First-principles data

compound & symmetry & system & theory & remark & result \\
\hline
beta-CSi & - & substitutional Ba impurity at the C site (Ba$_{C}$), charge state +4, free-carrier scattering neglected, defect concentration 1 × 10²⁰ cm⁻³ & HSE06 (partly with r2SCAN force constants) + T-matrix and Boltzmann transport & the same calculation in r2SCAN missed its lab check on dopants that give free carriers; the defect's scattering is probably a little low; from a small supercell, whose images affect the defect strongly & phonon thermal conductivity at room temperature with defect-induced force-constant changes but no mass difference 210 W/(m K) \\
hexagonal GaN & - & O in an interstitial position (O$_{i}$), direction-averaged value for charge-neutral defects & r2SCAN + T-matrix and Boltzmann transport & this method missed its lab check; rough, as an atom is too loosely held to be harmonic & k$_L$ (300 K, defect conc. 1e17 cm⁻³) 240 W/(m K); lattice thermal conductivity at room temperature for a defect concentration of 1 × 10¹⁸ cm⁻³ 232 W/(m K); lattice thermal conductivity κ$_l$ (300 K, 1e19 defects/cm³) 192 W/(m K); lattice contribution to the thermal conductivity at room temperature with 1 × 10²⁰ defects per cm³ 98.3 W/(m K); lattice thermal conductivity κ$_L$ (300 K, 1e21 defects/cm³) 30.9 W/(m K) \\
diamond (C) & - & Ge at a substitutional site (Ge$_{C}$), neutral charge state, defect density 1×10²⁰ cm⁻³ & PBEsol (partly with r2SCAN force constants) + T-matrix and Boltzmann transport & the same calculation in r2SCAN missed its lab check & κ$_L$ (300 K, defect mass perturbation only) 609 W/(m K); phonon thermal conductivity at room temperature with defect-induced force-constant changes but no mass difference 1180 W/(m K) \\
cubic BN & - & substitutional Fe impurity at the B site (Fe$_{B}$), charge state +1, free-carrier scattering neglected, defect concentration 1 × 10²⁰ cm⁻³ & PBEsol (partly with r2SCAN force constants) + T-matrix and Boltzmann transport & the same calculation in r2SCAN missed its lab check on dopants that give free carriers; the defect's scattering is probably a little low; from a small supercell, whose images affect the defect strongly & phonon thermal conductivity at room temperature with defect-induced force-constant changes but no mass difference 544 W/(m K) \\
zinc-blende GaAs & F-43m & Sb on Ga's site, charge +1, 1 unpaired electron, no free-carrier scattering, 1e20 defects/cm³ & HSE06 (partly with r2SCAN force constants) + T-matrix and Boltzmann transport & the same calculation in r2SCAN missed its lab check on dopants that give free carriers; leaves out scattering by the defect's spin or reorientation; from a small supercell, whose images affect the defect strongly & κ$_L$ (300 K, defect mass perturbation only) 37.7 W/(m K) \\
Si-I & - & C in an interstitial position (C$_{i}$), +1 charge state with 1 unpaired e⁻, excluding scattering by free carriers & PBEsol (partly with r2SCAN force constants) + T-matrix and Boltzmann transport & the same calculation in r2SCAN missed its lab check on dopants that give free carriers; leaves out scattering by the defect's spin or reorientation; from a small supercell, whose images affect the defect strongly & k$_L$ (300 K, defect conc. 1e17 cm⁻³) 131 W/(m K); lattice thermal conductivity at room temperature for a defect concentration of 1 × 10¹⁸ cm⁻³ 127 W/(m K); lattice thermal conductivity κ$_l$ (300 K, 1e19 defects/cm³) 105 W/(m K); lattice contribution to the thermal conductivity at room temperature with 1 × 10²⁰ defects per cm³ 59.2 W/(m K) \\
zincblende InP & - & substitutional Ti impurity at the In site (Ti$_{In}$), charge state +1, free-carrier scattering neglected, defect concentration 1 × 10²⁰ cm⁻³ & PBEsol (partly with r2SCAN force constants) + T-matrix and Boltzmann transport & the same calculation in r2SCAN missed its lab check on dopants that give free carriers; the defect's scattering is probably a little low & phonon thermal conductivity at room temperature with defect-induced force-constant changes but no mass difference 24.9 W/(m K) \\
zinc-blende GeSi & F-43m & Zr on Si's site, ordered model, neutral, Zr relaxed off the site & PBEsol (partly with r2SCAN force constants) + T-matrix and Boltzmann transport & the same calculation in r2SCAN missed its lab check; from a small supercell, whose images affect the defect strongly; the real, disordered material conducts heat much less well & k$_L$ (300 K, defect conc. 1e17 cm⁻³) 108 W/(m K); lattice thermal conductivity at room temperature for a defect concentration of 1 × 10¹⁸ cm⁻³ 101 W/(m K); lattice thermal conductivity κ$_l$ (300 K, 1e19 defects/cm³) 72.5 W/(m K); lattice contribution to the thermal conductivity at room temperature with 1 × 10²⁰ defects per cm³ 32.8 W/(m K); lattice thermal conductivity κ$_L$ (300 K, 1e21 defects/cm³) 11.5 W/(m K) \\